DFT results

DFT-HSE06 gives InScO3 [R3c] a computed smallest valence-to-conduction band gap at the same k-point of 4.404 eV. In experiments on unstrained CrSi2 (P6222), the smallest direct gap is 0.67 eV (optical absorption). DFT (LDA) gives C40 CrSi2 [P6222] (-2.4% uniaxial strain along [0001]) a computed smallest valence-to-conduction band gap at the same k-point of 0.437 eV. DFT-HSE06 predicts that CaAg2Se2 [P-3m1] (with the lattice vectors of SrAg2Se2) has a computed smallest valence-to-conduction band gap at the same k-point of 1.431 eV. PBEsol+D3(BJ) gives AcScTeO6 [P312] (+2% [0001] uniaxial strain) a computed smallest valence-to-conduction band gap at the same k-point of 2.990 eV. DFT-HSE06 gives KLaSSe [R3m] a computed smallest valence-to-conduction band gap at the same k-point of 3.599 eV and a harmonic mean of the directional hole effective masses of 0.714 m_0. SOGGA11-X gives Al2PSb [R3m] (at 1 gigapascals) a computed smallest valence-to-conduction band gap at the same k-point of 2.774 eV. TASK gives BeZn3STe3 [R3m] a computed smallest valence-to-conduction band gap at the same k-point of 2.694 eV. DFT-HSE06 predicts that elpasolite-type Cs2NaAlF6 (+2% isotropic strain within the (001) plane) has a computed smallest valence-to-conduction band gap at the same k-point of 8.921 eV, an E_strained − E_unstrained of 1.250 meV per atom and a mean in-plane normal stress in the tension-positive convention of 0.617 GPa. M06-SX gives B2PSb [R3m] (+2% [11-20] uniaxial strain) a computed smallest valence-to-conduction band gap at the same k-point of 1.540 eV. DFT-HSE06 gives K2LiAlH6 [Fm-3m] (-0.8% isotropic strain within the (001) plane) a computed smallest valence-to-conduction band gap at the same k-point of 4.038 eV. DFT-r2SCAN gives Mg2Te3O [P21] a computed smallest valence-to-conduction band gap at the same k-point of 1.572 eV. DFT-HSE06 gives AgSO4 [P-1] (-3% isotropic strain within the (010) plane) (remark: doubtful) a computed smallest valence-to-conduction band gap at the same k-point of 1.396 eV.